Compound & Symmetry & System & Method & Remark & Result \\
\hline
Sb$_{2}$Si$_{3}$O$_{9}$ & P6$_{3}$/m, #176 & - & DFT-r2SCAN & - & optical permittivity ε$_{opt}$ 3.21 \\
VMgO$_{3}$ & Pnma, #62 & (120) slab & r²SCAN+U & - & adsorption energy of atomic hydrogen on a surface anion -0.87 eV \\
FeB-type CuLa & - & - & r²SCAN+rVV10 & - & shear elastic modulus 14 GPa; elastic modulus 38 GPa \\
HfZrTc2 & Fm-3m & - & DFT-r2SCAN & - & E$_{ads}$(F) from r2SCAN -2.328 eV \\
Sm$_{2}$O$_{2}$Te & I4/mmm, #139 & - & DFT-r2SCAN & - & formation energy per atom -3.23 eV atom⁻¹ \\
ordered Ga$_{0.2}$Al$_{0.8}$Sb & Imm2, #44 & - & r²SCAN+rVV10 & - & magnetization M 0.00 μ_B/atom \\
HfGe$_{2}$F$_{8}$ & C2/m, #12 & scheme: MBD-FI, parts: layers & HSE06 without dispersion (on r²SCAN+rVV10's structures) & - & HSE06 interlayer binding energy without van der Waals correction -1.0 meV/Å² \\
Fe$_{3}$Ca$_{3}$SbSi$_{2}$O$_{14}$ & P321, #150 & - & DFT-HSE06 & the magnetic order is undecided & largest atom-resolved magnetic moment 3.87 μ_B; magnetisation μ$_{0M}$ 0.20 T; lowest energy among non-FM spin configurations, referenced to FM -15 meV per magnetic atom \\
In$_{2}$SrTe$_{2}$Se$_{2}$ & F222, #22 & - & G0W0 with spin-orbit coupling & - & calculated band-gap energy 2.37 eV \\
MoNb$_{2}$Hf & F-43m, #216 & - & DFT-r2SCAN & - & shear elastic modulus 35 GPa; elastic modulus 97 GPa \\
ScAsTe & Pnma & - & r²SCAN+D4 & - & magnetization M 0.00 μ_B/atom \\
Li3OsO4 & Cmmm & - & DFT-r2SCAN & - & magnetization M 0.00 μ_B/atom \\